First-principles data

r2SCAN predicts that a near-interfacial H_i defect in the SiO2-on-Si(001) structure (model #2) (5.3 Å from interface 1 in a-SiO2, bonded to 1 O for q = +1 and to 1 Si for q = -1) (remark: one site in one model; its depth differs with its charge; the same calculation in HSE06 missed its lab check) has a transition level above valence band of Si (+1/-1) of 0.57 eV.
HISS predicts that H_i near the interfaces of the HfO2/SiO2/Si(001) stack (interface 1: SiO2/top Si(001) face, depth into amorphous SiO2: 0.2 Å, bonded neighbors: 2 Si (charge +1), 1 Si (charge -1)) (remark: one site in one model; a metastable level in HSE06; the same calculation in HSE06 missed its lab check) has a transition level above valence band of Si (0/-1) of 0.99 eV.
HISS gives an N vacancy near the interface of Si3N4 on Si(001) (0.3 Å into the amorphous Si3N4 from interface 1, at a site bonded to 3 Si) (remark: one site in one model; the carrier is trapped on other atoms nearby; the defect moves or rebonds away from this site; not converged with the cell's size; the same calculation in HSE06 missed its lab check) a transition level above valence band of Si (0/-1) of 0.71 eV.